According to GGA-PBEsol, Al₅InP₆ (P3m1) has a vt (polycrystal) of 3.826 km s⁻¹ and a Debye temperature ΘD from the average sound velocity of 458.7 K.

At the DFT-LDA level, GaBPSb (P3m1) shows a vt (polycrystal) of 3.627 km s⁻¹ and a Debye temperature ΘD from the average sound velocity of 450.5 K.